Computed values

When rhombohedral strontium hexafluorotitanate [R-3m] (-2.25% (0001) biaxial strain, out-of-plane dimension fixed) is calculated with DFT-r2SCAN, the frequency of the lowest Γ-point optical mode (negative values denote imaginary frequencies) is -75.87 1/cm, the average high-frequency dielectric constant is 2.577, the isotropically averaged refractive index n(λ → ∞) is 1.605 and the linear birefringence (e-ray index minus o-ray index) is 0.039.

We ran HISS on L12 VPd3 (remark: not the ground state; doubtful) and found that its frequency of the lowest Γ-point optical mode (negative values denote imaginary frequencies) is 136.8 1/cm.

We ran DFT-PBEsol on scheelite-type barium tungstate [I4_1/a] (-1% biaxial strain parallel to (001)) and found that its frequency of the lowest Γ-point optical mode (negative values denote imaginary frequencies) is 56.47 1/cm, its average high-frequency dielectric constant is 3.565, its isotropically averaged refractive index n(λ → ∞) is 1.888 and its linear birefringence (e-ray index minus o-ray index) is 0.003. In experiments on unstrained BaWO4 (tetragonal, I41/a), the refractive index is 1.84 (at 1064 nm).

When monoclinic In3Se2S2 [C2/m] (-3% biaxial strain parallel to (001)) is calculated with DFT-r2SCAN, the frequency of the lowest Γ-point optical mode (negative values denote imaginary frequencies) is 61.90 1/cm.

We ran DFT-PBEsol on orthorhombic ordered Cd0.5Zn0.5Se0.5Te0.5 [I2_12_12_1] and found that its frequency of the lowest Γ-point optical mode (negative values denote imaginary frequencies) is 43.59 1/cm.

When orthorhombic BaSrCdAs2 [Cmc2_1] is calculated with PET-OMAD-S (machine-learned potential), the frequency of the lowest Γ-point optical mode (negative values denote imaginary frequencies) is 60.73 1/cm.

When Cd2Hg2ZnS5 [R3m] (-0.75% biaxial strain in the (0001) plane) is calculated with PET-OMAD-S (machine-learned potential), the frequency of the lowest Γ-point optical mode (negative values denote imaginary frequencies) is 20.26 1/cm.

We ran SevenNet-l3i5 (machine-learned potential) on MgIn2GeO6 [R-3] and found that its frequency of the lowest Γ-point optical mode (negative values denote imaginary frequencies) is 107.9 1/cm.